DFT results

PBE run on Cs2GeCl6 in Fm-3m, -2.25% biaxial strain in the (001) plane finished: E_strain = 1.911 meV/atom, average in-plane normal stress (+ tensile, − compressive) = -0.443 GPa